Simulation summary

AlSiTe₃ [C2/m]
functional: GW (G₀W₀@r2SCAN)
computed E_gap: 1.90 eV